Simulation summary

| formula | space group | system | functional | remark | ²⁵Mg isotropic hyperfine coupling constant [MHz] | anisotropic ²⁵Mg hyperfine coupling constant b (A∥ = a + 2b) [MHz] |
|---|---|---|---|---|---|---|
| MgO | Fm$\bar{3}$m | vacancy-Sc pair ($\mathrm{Va_{Mg}}$–$\mathrm{Sc_{Mg}}$), charge +2, spin 3/2, about C2v symmetry, nucleus: Mg with 6 O at 2.01 to 2.24 Å, 2.24 Å from the atom with the most spin, mean of 2 alike | PBEsol on HSE06 geometries | the isotropic part lacks core polarization | 0.95 | -0.17 |